DFT results

monoclinic HfO₂, Sn–vacancy complex (Sn(Hf)–V(O)), charge -1, spin 1/2, on the O site with 3 Hf at a mean 2.08 Å, about C1 symmetry; DD-PBE0 on HSE06 geometries; summed spin population Σρ(Hf) 0.28 electrons; summed spin population Σρ(O) 0.35 electrons; summed spin population Σρ(Sn) 0.38 electrons